Ge(100)-(2×1) with one OH and one H coadsorbed on each dimer in a non-alternating arrangement along the row, surface Ge atom (bonded to O and 2 Ge, and to O of the adsorbate; 1.6 Å below the adsorbate-free surface's top heavy atom) beside reacted RuO4 (turned into HO4Ru (with H from the slab, on Ge)), surface coverage 0.78 nm⁻²
functional: r²SCAN+rVV10
remark: other products may be lower
bond length Ge-O: 1.77 Å
shortest bond length Ge-Ge: 2.43 Å
longest bond length Ge-Ge: 2.44 Å
bond length Ge-O (to the adsorbate): 1.83 Å